Calculated properties

LAK on r2SCAN geometries predicts that a Ga atom (bonded to 4 O; 3.61 Å from the defect) at interstitial H (charge -1; as H on metal; nearest metals Zn at 1.6 Å, Ga at 1.7 Å, Ga at 3.0 Å, Ga at 3.1 Å and Ga at 3.6 Å) in amorphous Ga-Zn oxide (Ga:Zn = 5:1) (remark: such values missed their lab check; a learned potential made the glass; usually not the lowest form at this charge) has a gallium-71 quadrupolar coupling C_Q of -25.3 MHz.